Calculations on SnGeSe₄ (space group P2₁/c) (+0.8% axial strain in the [010] direction) with DFT (PBEsol) (remark: doubtful) yield a density of electronic states g(E) within roughly 0.4 eV on either side of the Fermi level of 0.230 states/eV per atom.

Calculations on Tl5InBi6 (space group I4/mmm) with DFT (PBEsol) (remark: doubtful) yield a density of electronic states g(E) within roughly 0.4 eV on either side of the Fermi level of 0.533 states/eV per atom.

With DFT (r2SCAN), we obtain for Pd₂NiB₃ (space group Cmcm) (under uniaxial strain of +3% in the [010] direction, other dimensions fixed) a density of electronic states g(E) within roughly 0.4 eV on either side of the Fermi level of 0.299 states/eV per atom.

With DFT (PBE), we obtain for cobalt aluminide (space group P-3m1) (lattice parameters set to CoFe values) a density of electronic states g(E) within roughly 0.4 eV on either side of the Fermi level of 0.825 states/eV per atom and a maximum site-projected spin moment of 0.855 μ_B.

With DFT (PBEsol), we obtain for Fe₆PdSn₄ (space group R-3m) a density of electronic states g(E) within roughly 0.4 eV on either side of the Fermi level of 0.716 states/eV per atom, a spin polarization ratio near the Fermi energy of -38.00 % and a maximum site-projected spin moment of 2.086 μ_B.

With DFT (PBE), we obtain for HfTa8AlC6 (space group P-6m2) a density of electronic states g(E) within roughly 0.4 eV on either side of the Fermi level of 0.406 states/eV per atom.

Calculations on ZrNbSi₂O₈ (space group P1) (lattice parameters set to ZrTiSi₂O₈ values) with rSCAN (remark: doubtful) yield a density of electronic states g(E) within roughly 0.4 eV on either side of the Fermi level of 0.351 states/eV per atom.

With DFT (PBE), we obtain for TiNi₄As₂ (space group P4₂/mnm) (under uniaxial strain of +3% in the [110] direction, other dimensions fixed) a density of electronic states g(E) within roughly 0.4 eV on either side of the Fermi level of 0.909 states/eV per atom, a strain energy of 8.200 meV/atom and a uniaxial stress (tension positive) of 6.206 GPa.